Crystal; Space group; Functional; Atomic volume [Å³ per atom]
Sc2InYN4; Cmmm; DFT-PBEsol; 12.4
CaNi3Al2; P6/mmm; DFT-PBEsol; 14.7
MgAl2Te4; R-3m, No. 166; BEEF-vdW; 33.2
ScRhGe; P-62m, No. 189; DFT-PBEsol; 16.1
La2NiP2; I4/mmm, No. 139; hybrid DFT (HSE06); 24.9
LiH4WNS4; I-4, No. 82; MACE-MPA-0+D3(BJ) (machine-learned potential); 16.9
YLuOs4Si4; Cmmm, No. 65; PET-OMAD-S (machine-learned potential); 16.2
HfZrGe2As2; P4mm, No. 99; optB88-vdW; 19.4